First-principles data

* defect complex of N_O and H near the interface of amorphous HfO2 on amorphous InGaZn4O7, within non-crystalline InGaZn4O7, 2.7 Å from interface no. 1: TASK (remark: one site in one model; a metastable level in HSE06; the glass itself may hold the carrier; the passivant doesn't stay bonded at the defect; includes a wider rearrangement of the stack; its depth differs with its charge; the same calculation in HSE06 missed its lab check) transition level above valence band of amorphous InGaZn4O7 (+3/+2) 1.53 eV
* an O vacancy with added 2 F near the interface of amorphous Al2O3 on amorphous InGaZn4O7, 0.2 Å into the amorphous Al2O3 from interface 1: HSE (remark: one site in one model; the glass itself may hold the carrier; this method missed its lab check) transition level above valence band of amorphous InGaZn4O7 (+2/0) 0.68 eV